Simulation summary

We ran DFT (r2SCAN) on SrPtGe (space group P2_13, No. 198) (remark: metallic, and in good metals electrons carry most of the heat) and found that its electronic thermal conductivity from the Wiedemann–Franz law at 300 K is 25 W/m·K, its Pugh ratio (K/G) is 3.52, its P-wave velocity V_P is 3.65 km/s, its transverse speed of sound is 1.66 km/s, its mean sound velocity v_m is 1.87 km/s, its θ_D is 192 K and its minimum lattice contribution to the thermal conductivity is 0.46 W/m·K.
We ran DFT (r2SCAN) on LiNiH3 (space group Pm-3m) (remark: metallic, and in good metals electrons carry most of the heat) and found that its electronic thermal conductivity from the Wiedemann–Franz law at 300 K is 210 W/m·K, its Pugh ratio (K/G) is 1.51, its P-wave velocity V_P is 7.33 km/s, its transverse speed of sound is 4.35 km/s, its mean sound velocity v_m is 4.81 km/s, its θ_D is 762 K and its minimum lattice contribution to the thermal conductivity is 2.5 W/m·K.